crystal & space group & theory & remark & highest-frequency Γ mode without LO–TO splitting [cm-1] \\
\hline
ordered CdS0.5Te0.5 & P3m1 & PET-OMat-S (machine-learned potential) & without LO-TO splitting & 240 \\
TaMoC2 & P4/mmm & PET-OMat-S (machine-learned potential) & without LO-TO splitting & 563 \\
ZnIn2Se2Te2 & C2 & SevenNet-l3i5 (machine-learned potential) & without LO-TO splitting & 180 \\
Sb5GaN4As2 & P31m & SevenNet-0 (machine-learned potential) & without LO-TO splitting & 500 \\